Calculated properties

r2SCAN+rVV10 gives atomic N adsorbed on a free monolayer of MoS2 (coverage 0.72 per nm²) a shortest N-S bond length between adsorbate and surface of 1.53 Å.